Sc2SiAl (No. 51) was studied in PBEsol, where its frequency of the lowest Γ-point optical mode (negative values denote imaginary frequencies) equals 115.5 cm⁻¹. Ga5NAs4 (No. 82) was studied in MACE-MPA-0 (machine-learned potential), where its VRH shear modulus G equals 33.41 GPa, its Hill-averaged Young's modulus equals 85.60 GPa, its single-crystal elastic constant C11 equals 103.6 GPa, its single-crystal elastic constant C12 equals 42.83 GPa, its single-crystal elastic constant C13 equals 50.01 GPa and its single-crystal elastic constant C33 equals 93.30 GPa. Within rMS-RPBEl, TaPd (No. 123) is found to have a density of states N(E) averaged over approximately EF ± 0.2 eV of 0.726 states/eV per atom and a ⟨vF⟩ of 5.473 10⁵ m/s. Within PBEsol, Ta6NiPt (No. 200) is found to have a bulk modulus of 232 GPa. Within HSE06, In2Ga3PAs4 (R3m) is found to have a ΔHf of -0.40 eV per atom. LuNbN2 (No. 194) was studied in PET-MAD-S 1.6 (machine-learned potential), where its V/N equals 11.7 Å³/atom. BaMgAg2 (R-3m) was studied in MACE-MPA-0 (machine-learned potential), where its frequency of the lowest Γ-point optical mode (negative values denote imaginary frequencies) equals 57.38 cm⁻¹. Nb3CoAl3Si2 (No. 189) was studied in r2SCAN+rVV10, where its ΔHf equals -0.52 eV per atom. BaSrGe2O6 (No. 225) was studied in r2SCAN, where its average electron effective mass equals 0.12 m0. Fe2SiGe (No. 123) was studied in LDA, where its frequency of the lowest Γ-point optical mode (negative values denote imaginary frequencies) equals 195.0 cm⁻¹. Within HSE06, Pd7Fe (No. 225) is found to have a density of states N(E) averaged over approximately EF ± 0.2 eV of 0.478 states/eV per atom, a near-EF spin polarization of -63.19 % and a largest single-site spin moment (m_max) of 3.842 μ_B. Within mTASK, LaYW2N6 (Amm2) is found to have a calculated band gap of 2.08 eV.